{"compound": "wurtzite ZnO with Be on 4.17% of the cation sites", "system": "stress-free, one quasi-random Zn46Be2O48 cell", "method": "DFT-HSE06", "remark": "this method missed its lab check", "calculated VBM–CBM gap (counting any defect levels) [eV]": 2.65}
{"compound": "the 180° domain wall on (10-10) in wurtzite AgI", "system": "the zigzag inversion boundary IDB*, at +3% biaxial strain across the polar axis", "method": "HSE06 on r²SCAN+rVV10 geometries", "remark": "not checked against measurements; small changes of the gap are unreliable", "calculated VBM–CBM gap (of a single domain, on the supercell's k-mesh) [eV]": 2.56, "calculated VBM–CBM gap (with the walls, on the supercell's k-mesh) [eV]": 2.51, "ΔE_v (relative to single domain) [eV]": -0.02, "conduction band offset relative to a single domain [eV]": -0.07}
{"compound": "rutile TiO2 supercell (16 formula units) with 1 Al substituting for Ti and 1 F for O", "system": "lowest-energy arrangement identified, zero stress, space group Cm (No. 8)", "method": "HSE06 on r²SCAN+rVV10 geometries", "remark": "not checked against measurements", "calculated VBM–CBM gap [eV]": 3.47}
{"compound": "Pbcn Hf0.5Zr0.5O2", "system": "epitaxially strained to the (001) plane of the polar phase at 0% biaxial strain, in its own lowest-energy orientation, single Hf16Zr16O64 SQS", "method": "HSE06 on r²SCAN+rVV10 geometries", "remark": "not checked against measurements", "calculated VBM–CBM gap [eV]": 6.18}
{"compound": "polar orthorhombic ZrO2 (space group 29) with cation-site Mg at 3.12% and compensating O vacancies on 1.56% of the O sublattice", "system": "relaxed lattice parameters and positions (zero stress), one Zr31MgO63 SQS, no configurational averaging", "method": "HSE06 on r²SCAN+rVV10 geometries", "remark": "not checked against measurements", "calculated VBM–CBM gap (counting any defect levels) [eV]": 5.14}
{"compound": "Ti-doped tetragonal ZrO2 (P42/nmc) with 37.5% of the cation sites substituted", "system": "relaxed lattice parameters and positions (zero stress), one Zr20Ti12O64 SQS, no configurational averaging", "method": "DFT (LDA)", "remark": "not checked against measurements; the tetragonal cell is distorted, and is tetragonal only on average", "calculated VBM–CBM gap (counting any defect levels) [eV]": 2.89}
{"compound": "cation-anion co-doped m-HfO2 (P21/c), Nb on 6.25% of cation sites, N on 3.12% of anion sites", "system": "relaxed lattice parameters and positions (zero stress), one Hf30Nb2O62N2 SQS, no configurational averaging", "method": "DFT-PBEsol", "remark": "not checked against measurements", "calculated VBM–CBM gap (counting any defect levels) [eV]": 3.14}
{"compound": "180° wall with an (010) wall plane in the polar o-phase (Pca2_1) of Hf0.5Zr0.5O2", "system": "with the tetragonal pattern kept and the polar layers shifted by half a cell, cations ordered in planes that alternate along c, at -1% biaxial strain across the polar axis", "method": "HSE06 on r²SCAN+rVV10 geometries", "remark": "not checked against measurements", "calculated VBM–CBM gap (of a single domain, on the supercell's k-mesh) [eV]": 5.64, "calculated VBM–CBM gap (with the walls, on the supercell's k-mesh) [eV]": 5.59, "ΔE_v (relative to single domain) [eV]": 0.07, "conduction band offset relative to a single domain [eV]": 0.01}
{"compound": "Te-alloyed anatase TiO2 with 1 Te on the Ti sublattice per 8 formula units", "system": "stress-free, space group Cm", "method": "HSE06 on r²SCAN+rVV10 geometries", "remark": "not checked against measurements", "calculated VBM–CBM gap [eV]": 2.03}
{"compound": "Zn,O-codoped wurtzite AlN with 2.08% of the cation sites occupied by Zn and 2.08% of the anion sites by O", "system": "zero pressure, single Al47ZnN47O SQS realization, uniform (no nucleation or domain walls) switching through the layered hexagonal structure", "method": "HSE06 on r²SCAN+rVV10 geometries", "calculated VBM–CBM gap (at the transition state) [eV]": 4.56}
{"compound": "tetragonal (P42/nmc) Hf0.5Zr0.5O2 with Mg on 3.12% of the cation sites and compensating vacancies on 1.56% of the O sites", "system": "stress-free, one quasi-random Zr16Hf15MgO63 cell", "method": "DFT-HSE06", "remark": "not checked against measurements", "calculated VBM–CBM gap (counting any defect levels) [eV]": 5.79}
{"compound": "baddeleyite-type TiO2 with 4 Hf for Ti in 8 formula units", "system": "one special quasirandom structure, stress-free, space group P1", "method": "HSE06 on r²SCAN+rVV10 geometries", "remark": "not checked against measurements; functionals give different forms of the baddeleyite-type cell; the baddeleyite-type cell's phonons weren't tested", "calculated VBM–CBM gap [eV]": 4.62}
{"compound": "Ga2S3 monolayer in the α-In2Se3 structural family", "system": "biaxially strained by -1%, initialized in a polar state and then relaxed, six-coordinate metal layer above the four-coordinate one", "method": "DFT-r2SCAN", "remark": "not checked against measurements", "calculated VBM–CBM gap [eV]": 2.17}
{"compound": "monoclinic P21/c Hf0.5Zr0.5O2 doped with 3.12% Te on the cation sites", "system": "relaxed lattice parameters and positions (zero stress), one Zr16Hf15TeO64 SQS, no configurational averaging", "method": "HSE06 on r²SCAN+rVV10 geometries", "remark": "not checked against measurements", "calculated VBM–CBM gap (counting any defect levels) [eV]": 4.44}
{"compound": "t-HfO2:Be (P42/nmc) with 3.12% Be on the cation sublattice and 1.56% charge-compensating V_O on the O sublattice", "system": "epitaxially strained to the (111) plane of the polar phase at 0% biaxial strain, in its own lowest-energy orientation, single Hf31BeO63 SQS", "method": "r²SCAN+rVV10", "remark": "not checked against measurements; the tetragonal cell is distorted, and is tetragonal only on average", "calculated VBM–CBM gap (counting any defect levels) [eV]": 4.95}
{"compound": "Sn-doped antipolar orthorhombic Pbca HfO2 with 25% of the cation sites occupied by Sn", "system": "relaxed lattice parameters and positions (zero stress), one Hf24Sn8O64 SQS, no configurational averaging", "method": "DFT-PBEsol", "remark": "not checked against measurements", "calculated VBM–CBM gap (counting any defect levels) [eV]": 3.15}
{"compound": "cation-anion co-doped bulk GaN in the graphite-like hexagonal phase (sheets held planar, Mg replacing 4.17% of cations and O replacing 4.17% of anions)", "system": "relaxed lattice parameters and positions (zero stress), one Ga46Mg2N46O2 SQS, no configurational averaging", "method": "r²SCAN+rVV10", "remark": "the same calculation in HSE06 missed its lab check", "calculated VBM–CBM gap (counting any defect levels) [eV]": 1.89}
{"compound": "polar orthorhombic HfO2 with Ce substituting for 6.25% of the cations", "system": "epitaxially strained to the (001) plane of the polar phase at -2% biaxial strain, in its own lowest-energy orientation, single Hf30Ce2O64 SQS", "method": "r²SCAN+rVV10", "remark": "not checked against measurements", "calculated VBM–CBM gap (counting any defect levels) [eV]": 2.40}
{"compound": "ZrO2 in the monoclinic P21/c phase", "system": "lattice-matched to the polar phase's (101) plane under +2% biaxial strain, in its own preferred orientation by energy", "method": "DFT-r2SCAN", "remark": "not checked against measurements", "calculated VBM–CBM gap [eV]": 4.51}
{"compound": "layered hexagonal AlN (constrained planar) with 8.33% of the cations replaced by B in complete columns along the c axis", "system": "variable-cell relaxation to zero stress, Al44B4N48 supercell", "method": "DFT-PBEsol", "remark": "the same calculation in HSE06 missed its lab check", "calculated VBM–CBM gap (counting any defect levels) [eV]": 2.73}
{"compound": "HfO2 (polar orthorhombic, No. 29) doped with Al on 12.5% of cation sites and F on 6.25% of anion sites", "system": "stress-free, one Hf28Al4O60F4 SQS, homogeneous ferroelectric reversal, oxygen shifting across the cation planes via the Pbcm phase", "method": "HSE06 on r²SCAN+rVV10 geometries", "remark": "a more distorted form of the stress-free polar phase is lower", "calculated VBM–CBM gap (at the transition state) [eV]": 5.69}
{"compound": "non-polar orthorhombic Hf0.25Zr0.75O2 (space group Pbcn) doped with 3.12 cat.% Ce", "system": "relaxed lattice parameters and positions (zero stress), one Zr24Hf7CeO64 SQS, no configurational averaging", "method": "r²SCAN+rVV10", "remark": "not checked against measurements", "calculated VBM–CBM gap (counting any defect levels) [eV]": 2.55}
{"compound": "polar orthorhombic (Pca2_1) ZrO2, Al on 3.12% of cation sites, Sc on 3.12% of cation sites, compensating O vacancies on 1.56% of O sites", "system": "fully relaxed, one Zr30AlScO63 SQS, lowest unconstrained polarization switching pathway found for 32 f.u.", "method": "HSE06 on r²SCAN+rVV10 geometries", "calculated VBM–CBM gap (at the transition state) [eV]": 5.15}
{"compound": "rutile TiO2 with 2 Al for Ti and 1 O vacancy in 16 formula units", "system": "lowest arrangement found, (101) film clamped to the lattice of MoO2, space group P1", "method": "DD-PBE0 on r²SCAN+rVV10 geometries", "remark": "not checked against measurements; the rutile cell can't hold a distortion that may lower it; for one orientation of the dopants", "calculated VBM–CBM gap [eV]": 3.64}
{"compound": "tetragonal (P42/nmc) ZrO2 with Mn on 6.25% of the cation sites and compensating vacancies on 3.12% of the O sites", "system": "stress-free, one quasi-random Zr30Mn2O62 cell", "method": "HSE06 on r²SCAN+rVV10 geometries", "remark": "not checked against measurements", "calculated VBM–CBM gap (counting any defect levels) [eV]": 3.98}
{"compound": "rock-salt AlN doped with 83.3 at.% Ga (cation basis)", "system": "relaxed lattice parameters and positions (zero stress), one Ga40Al8N48 SQS, no configurational averaging", "method": "HSE06 on r²SCAN+rVV10 geometries", "remark": "this method missed its lab check", "calculated VBM–CBM gap (counting any defect levels) [eV]": 2.41}
{"compound": "polar orthorhombic HfO2 (space group 29) with cation-site Sr at 3.12% and compensating O vacancies on 1.56% of the O sublattice", "system": "biaxially strained (+3%) (111) film, single Hf31SrO63 SQS, coherent polarization reversal, O-crossing path through Pbcm (cation planes traversed)", "method": "HSE06 on r²SCAN+rVV10 geometries", "calculated VBM–CBM gap (at the transition state) [eV]": 5.05}
{"compound": "polar orthorhombic HfO2 (space group 29) with cation-site Al at 6.25% and compensating O vacancies on 1.56% of the O sublattice", "system": "(111) thin film, in-plane biaxial strain -1%, one Hf30Al2O63 quasirandom supercell, homogeneous ferroelectric switching with the path passing through the tetragonal polymorph", "method": "HSE06 on r²SCAN+rVV10 geometries", "remark": "the tetragonal structure is distorted", "calculated VBM–CBM gap (at the transition state) [eV]": 5.49}
{"compound": "tetragonal (P42/nmc) ZrO2 with Pb on 9.38% of the cation sites and compensating vacancies on 4.69% of the O sites", "system": "stress-free, one quasi-random Zr29Pb3O61 cell", "method": "HSE06 on r²SCAN+rVV10 geometries", "remark": "not checked against measurements; the tetragonal cell is distorted, and is tetragonal only on average", "calculated VBM–CBM gap (counting any defect levels) [eV]": 4.21}
{"compound": "antipolar orthorhombic (Pbca) Hf0.5Zr0.5O2 with Mg on 3.12% of the cation sites and compensating vacancies on 1.56% of the O sites", "system": "clamped to the polar phase's (111) plane at +2% biaxial strain, in its own lowest orientation, one quasi-random Zr16Hf15MgO63 cell", "method": "DFT-r2SCAN", "remark": "not checked against measurements", "calculated VBM–CBM gap (counting any defect levels) [eV]": 4.26}
{"compound": "monoclinic Hf0.25Zr0.75O2 (P21/c) with uncompensated O vacancies on 1.56% of O sites", "system": "relaxed lattice parameters and positions (zero stress), one Zr24Hf8O63 SQS, no configurational averaging", "method": "DFT-HSE06", "remark": "not checked against measurements", "calculated VBM–CBM gap (counting any defect levels) [eV]": 2.28}
{"compound": "Sr-deficient perovskite SrTiO3 with 1 Sr-site vacancy and 2 Sr-site Nd per 4 f.u.", "system": "lowest-energy arrangement identified, zero stress, space group Cm (No. 8)", "method": "DD-PBE0 on r²SCAN+rVV10 geometries", "remark": "not checked against measurements; 4f levels left out", "calculated VBM–CBM gap [eV]": 3.67}